Computed values

Crystal & Symmetry & Case & Theory & Result \\
\hline
IrNi$_3$Cu$_2$ & P$\bar{3}$m1 & - & HSE06 & density of states within about 0.4 eV of the Fermi level 0.292 states/eV per atom; spin polarisation near the Fermi level -42.59 %; largest spin moment on one atom 1.176 μB \\
PuCo$_2$Si$_2$ & Fmmm & uniaxial strain ε = +2.25% along [100] & PBEsol & magnetic moment 0.0 μB per atom \\